Calculated properties

Calculations on C26H22Cu3N8O10 (space group No. 2) with r²SCAN+rVV10 yield a net magnetic moment of 0.0 μB/atom. With r2SCAN, we obtain for CoNi2Ga3 (space group P4/mmm) a net magnetic moment of 0.2 μB/atom.